Calculations on copper manganese oxide (CuMn₅O₁₂) (C2/m) with HSE06 yield an electronic permittivity of 8.11, a refractive index of 2.85, a birefringence of 1.446, a reflectance below the gap of 0.231 and an electronic polarisability of 31.4 Å³ per formula unit. Calculations on aluminum selenide (Al₂Se₃) (Cc) with r2SCAN yield a refractive indices for light polarised (at θ = 71° from z and φ = 0° from x) of 2.284, a refractive indices for light polarised (along b) of 2.309 and a refractive indices for light polarised (at θ = 19° from z and φ = 180° from x) of 2.340. Calculations on p-type transport in GeSi₂O₆ (C2/c) with r2SCAN + spin-orbit coupling yield a Seebeck coefficient at 900 K (doping 1e+18 per cm³) of 803 μV/K, a Seebeck coefficient at 900 K (doping 1e+19 per cm³) of 605 μV/K, a Seebeck coefficient at 900 K (doping 1e+20 per cm³) of 407 μV/K and a Seebeck coefficient at 900 K (doping 1e+21 per cm³) of 215 μV/K. With r2SCAN, we obtain for K2NiF4-type Rb₂MgF₄ (I4/mmm) a strongest infrared line of 284 cm-1, a strongest infrared line's intensity of 406 km/mol, a total infrared intensity of 1353 km/mol and a highest polar longitudinal frequency of 510 cm-1. Calculations on La₂ZrN₂Se₂ (I4/mmm) with HSE06 yield an electronic permittivity of 8.23, a refractive index of 2.87, a birefringence of 0.036, a reflectance below the gap of 0.233 and an electronic polarisability of 24.1 Å³ per formula unit. With r2SCAN, we obtain for Mg2SnSiN4 (I-42m) (remark: signs depend on the cell's orientation) an ions' part of the Pockels coefficient (r41) of -0.94 pm/V and an ions' part of the Pockels coefficient (r63) of -0.72 pm/V. Calculations on neodymium gallium oxide (Nd₃GaO₆) (Cmc2₁) with r2SCAN yield a formation energy of -3.29 eV/atom. Calculations on magnesium iron tin oxide (MgFeSn₂O₆) (P1) with r2SCAN+U yield an isochoric specific heat at 298 K of 0.460 J/(g K). Calculations on TiP₂S₆ (Fdd2) with r2SCAN yield a highest phonon frequency of 619 cm-1, a mean phonon frequency of 277 cm-1, a Debye temperature of the mean phonon frequency of 532 K, a widest phonon gap of 83 cm-1, a zero point energy of 51.6 meV/atom and an isochoric specific heat at 298 K of 0.621 J/(g K). Calculations on CaLaFeSnO₆ (Pc) with HSE06 yield an electronic permittivity of 4.42, a refractive index of 2.10, a birefringence of 0.016, a reflectance below the gap of 0.126 and an electronic polarisability of 15.8 Å³ per formula unit. Calculations on BiCrO₄F (C2/m) with r2SCAN yield a nearest neighbours (Cr–O) of 1.60 Å and a nearest neighbours (Bi–F) of 2.20 Å. With r2SCAN+U, we obtain for cobalt gold oxide (CoAuO₂) (R3̄m) a volume of 11.0 Å³/atom. With PBEsol + spin-orbit coupling, we obtain for tin niobium sulfide (SnNb₃S₆) (P6₃22) a resistivity at 300 K (a) of 38 μΩ cm and a resistivity at 300 K (c) of 520 μΩ cm. With r2SCAN + spin-orbit coupling, we obtain for conduction-band electrons in strontium tungsten nitride (SrWN₃) (P1) (remark: The undoped crystal's own electrons and holes change the coefficient by 10 μV/K or more up to 10¹⁸ per cm³ at 900 K, and the second set's often at heavier doping and lower temperature too. Those values hang on the gap, and on giving electrons and holes the same relaxation time. r2SCAN usually makes a gap too narrow. HSE06 gives these bands a gap of 1.92 eV) a Seebeck coefficient at 300 K (doping 1e+18 per cm³) of -594 μV/K, a Seebeck coefficient at 300 K (doping 1e+19 per cm³) of -397 μV/K, a Seebeck coefficient at 300 K (doping 1e+20 per cm³) of -208 μV/K and a Seebeck coefficient at 300 K (doping 1e+21 per cm³) of -59 μV/K. Calculations on BiCoSeO₆ (P3̄1c) with r2SCAN+U yield a vibrational free energy (50 K) of 74 meV/atom, a vibrational free energy (100 K) of 73 meV/atom, a vibrational free energy (200 K) of 64 meV/atom, a vibrational free energy (298 K) of 50 meV/atom, a vibrational free energy (600 K) of -30 meV/atom and a vibrational free energy (1000 K) of -190 meV/atom. Calculations on CrSbTe (P2₁3) (at 600 kelvin) with r2SCAN yield a frequency below which heat is carried in 100 nm grains (50%) of 61 cm-1 and a frequency below which heat is carried in 100 nm grains (90%) of 90 cm-1. With r2SCAN and HSE06, we obtain for strontium iron nitride (Sr₂FeN₂) (C2/m) an electronic permittivity of 6.28, an ionic permittivity of 10.6, a refractive index of 2.51, a birefringence of 0.331, a reflectance below the gap of 0.185 and an electronic polarisability of 13.9 Å³ per formula unit. Calculations on magnesium hafnium nitride (MgHfN₂) (R3̄m) with r2SCAN yield a rms displacement along one axis at 298 K (Mg) of 0.072 Å, a rms displacement along one axis at 298 K (Hf) of 0.054 Å and a rms displacement along one axis at 298 K (N) of 0.060 Å. With HSE06 + spin-orbit coupling, we obtain for p-type transport in Sr₆SbP₃ (P2₁/m) a highest power factor over relaxation time (300 K) of 16 ×10¹⁰ W/(m K² s), a highest power factor over relaxation time (600 K) of 23 ×10¹⁰ W/(m K² s) and a highest power factor over relaxation time (900 K) of 26 ×10¹⁰ W/(m K² s). With r2SCAN, we obtain for LaZnAl11O19 (P63mc) a rms displacement along one axis at 298 K (La) of 0.073 Å, a rms displacement along one axis at 298 K (Zn) of 0.062 Å, a rms displacement along one axis at 298 K (Al) of 0.056 Å and a rms displacement along one axis at 298 K (O) of 0.062 Å. Calculations on Sn3PS4F3 (R3) with r2SCAN yield a highest phonon frequency of 565 cm-1, a highest longitudinal phonon frequency at gamma of 561 cm-1, a mean phonon frequency of 210 cm-1, a Debye temperature of the mean phonon frequency of 402 K, a widest phonon gap of 72 cm-1 and a zero point energy of 39.0 meV/atom. Calculations on SrHfSi₃O₉ (P6̄c2) with r2SCAN yield a largest shear thickness coupling k2 of 0.2 %, a largest clamped film e31f of 0.12 C/m² and a largest harvesting figure of 0.19 GPa. With r2SCAN, we obtain for TiP (P63/mmc) a resistivity at 300 K of 27.0 μΩ cm. Calculations on K₂Mn(SO₄)₂·2H₂O (P1̄) with r2SCAN+U yield a rms displacement along one axis at 298 K (K) of 0.142 Å, a rms displacement along one axis at 298 K (Mn) of 0.109 Å, a rms displacement along one axis at 298 K (H) of 0.189 Å, a rms displacement along one axis at 298 K (S) of 0.104 Å and a rms displacement along one axis at 298 K (O) of 0.134 Å.